[r²SCAN with semicore states] melt-quenched amorphous InGaZnO4 (quench rate 270 K/ps), O atom (bonded to 1 In, 1 Ga and 1 Zn at 1.81 to 2.07 Å), defect-free, quenched sample 6 (remark: such values missed their lab check; a learned potential made the glass): quadrupole coupling C_Q of ¹⁷O = 5.15 MHz